[DFT (r2SCAN)] cubic Cu (Fm-3m), Mo-O pair (Mo on Cu's site and interstitial O), 108-site supercell, pair separation 1.90 Å, 3 common host neighbors, O coordinated by 3 Cu (remark: not checked against measurements): E_bind (> 0 attractive, < 0 repulsive) = 0.410 eV